r2SCAN on HSE06 geometries gives Al on Zr's site next to N on O's site in monoclinic ZrO2 (P21/c) (charge +1, spin 1/2, on the O site with 3 Zr at a mean 2.09 Å, about C1 symmetry, nucleus: Zr with 6 O at 2.03 to 2.30 Å and 1 N at 2.24 Å, 2.24 Å from the atom with the most spin) (remark: this charge is never the stable one; the isotropic part is numerically unsure by about 3 MHz; the isotropic part lacks core polarization; in a test radical the isotropic part was over 25% off the all-electron value) a ⁹¹Zr isotropic hyperfine coupling constant of 8.53 MHz.
PBEsol on HSE06 geometries gives W on Hf's site next to Y on Hf's site in HfZrO4 (Pc) (polar orthorhombic phase, Hf and Zr in alternate (001) planes, charge -1, spin 1, about C1 symmetry, nucleus: Zr with 7 O at 2.04 to 2.31 Å, 3.43 Å from the atom with the most spin) (remark: hardly checked against measurements for such a metal; the isotropic part is numerically unsure by about 3 MHz; the isotropic part lacks core polarization) a ⁹¹Zr isotropic hyperfine coupling constant of -4.79 MHz.